Computed values

Task: estimate the DFT (LDA) result for HfTiN2S (I4mm, No. 107) (+0.5% biaxial strain in the (001) plane).
Answer: total energy per atom referenced to zero strain 0.565 meV/atom and mean in-plane stress (negative in compression) 1.047 GPa

Q: What does r²SCAN+SOC give for InAl3As2Sb2 (R3m, No. 160) (+3% biaxial strain in the (0001) plane, other dimensions held)?
A: The total energy per atom referenced to zero strain is 21.08 meV/atom and the mean in-plane stress (negative in compression) is 3.826 GPa.